| Formula | Space group | System | Method | Electron POP scattering rate at 600 K (undoped crystal) [per ps] | AMSET-predicted Seebeck coefficient α at 600 K for 10¹⁹ cm⁻³ electron doping [μV K⁻¹] |
|---|---|---|---|---|---|
| LiInSb4 | Pnma | temperature: 600, bands: hse06, carriers: electrons, doping: 19 | AMSET without the carriers' screening of phonons (r2SCAN's bands fitted to HSE06's, with spin-orbit coupling) | 44.2 | -346 |
| SbP | Pnma | temperature: 600, bands: hse06, carriers: electrons, doping: 19 | AMSET without the carriers' screening of phonons (r2SCAN's bands fitted to HSE06's, with spin-orbit coupling) | 12.4 | -259 |
| KInSb4 | Pnma | temperature: 600, bands: hse06, carriers: electrons, doping: 19 | AMSET without the carriers' screening of phonons (r2SCAN's bands fitted to HSE06's, with spin-orbit coupling) | 43.3 | -244 |
| HgW2Se4 | P-3m1 | temperature: 600, bands: hse06, carriers: electrons, doping: 19 | AMSET without the carriers' screening of phonons (r2SCAN's bands fitted to HSE06's, with spin-orbit coupling) | 5.9 | -424 |
| stannite Cu2ZnSiTe4 | I-42m | temperature: 600, bands: hse06, carriers: electrons, doping: 19 | AMSET without the carriers' screening of phonons (r2SCAN's bands fitted to HSE06's, with spin-orbit coupling) | 25.9 | -288 |
| SnTe | Pnma | temperature: 600, bands: hse06, carriers: electrons, doping: 19 | AMSET without the carriers' screening of phonons (r2SCAN's bands fitted to HSE06's, with spin-orbit coupling) | 59.2 | -282 |
| α-GeTe | - | temperature: 600, bands: hse06, carriers: electrons, doping: 19 | AMSET without the carriers' screening of phonons (r2SCAN's bands fitted to HSE06's, with spin-orbit coupling) | 29.2 | -310 |
| Tl2SiTe3 | Pnma | temperature: 600, bands: hse06, carriers: electrons, doping: 19 | AMSET without the carriers' screening of phonons (r2SCAN's bands fitted to HSE06's, with spin-orbit coupling) | 127.2 | -288 |
| Ag2ZnSiTe4 | I-42m | temperature: 600, bands: hse06, carriers: electrons, doping: 19 | AMSET without the carriers' screening of phonons (r2SCAN's bands fitted to HSE06's, with spin-orbit coupling) | 36.3 | -182 |
| CsGaSb3As | Pnma | temperature: 600, bands: hse06, carriers: electrons, doping: 19 | AMSET without the carriers' screening of phonons (r2SCAN's bands fitted to HSE06's, with spin-orbit coupling) | 60.8 | -425 |
| W3MoTe2Se6 | R3m | temperature: 600, bands: hse06, carriers: electrons, doping: 19 | AMSET without the carriers' screening of phonons (r2SCAN's bands fitted to HSE06's, with spin-orbit coupling) | 7.2 | -425 |
| CdZn3BiSb7 | P2_1 | temperature: 600, bands: hse06, carriers: electrons, doping: 19 | AMSET without the carriers' screening of phonons (r2SCAN's bands fitted to HSE06's, with spin-orbit coupling) | 15.1 | -378 |